Simulation summary

| formula | case | functional | remark | result |
|---|---|---|---|---|
| H-occupied O vacancy in amorphous In-Sc oxide with In:Sc = 5:1 | site average | r2SCAN + transition-state theory | a learned potential made the glass; not checked against measurements; in r2SCAN it would probably ionise first at some sites | log10 of the hop rate (s⁻¹) for the lowest-barrier jump of metal-bound H to form a hydroxyl, charge state +1, 100 °C -5.8; log10 of the hop rate (s⁻¹) for the lowest-barrier jump of metal-bound H to form a hydroxyl, charge state +1, 250 °C -0.4; log10 of the hop rate (s⁻¹) for the lowest-barrier jump of metal-bound H to form a hydroxyl, charge state +1, 400 °C 2.7 |
| an O vacancy holding one H in amorphous In2O3 | mean over sites | HSE06 + transition-state theory with r2SCAN prefactors | a learned potential made the glass; not checked against measurements; in r2SCAN it would probably ionise first at some sites | log10(k/s⁻¹) of the lowest-barrier metal-to-metal H hop at 400 °C, q = +1 0.2 |
| a-In-Ga-Zn-O (In:Ga:Zn = 2:2:1) containing an H_i defect | site average | r2SCAN + transition-state theory | a learned potential made the glass; not checked against measurements; leaves out hops that are too fast for the theory, which lowers the mean | lg(k/s⁻¹) of the lowest-barrier H⁺ hop to a different O at 250 °C, charge state +1 7.2; lg(k/s⁻¹) of the lowest-barrier H⁺ hop to a different O at 400 °C, charge state +1 8.5 |
| a-In-Sn-Zn-O (In:Sn:Zn = 3:1:2) containing an H_i defect | site average | HISS + transition-state theory with r2SCAN prefactors | a learned potential made the glass; not checked against measurements; in r2SCAN it would probably ionise first at some sites; a larger cell would probably lower r2SCAN's barrier at some sites; leaves out hops that are too fast for the theory, which lowers the mean | log10(k/s⁻¹) of the lowest-barrier metal-to-metal H hop at 400 °C, q = -1 6.3 |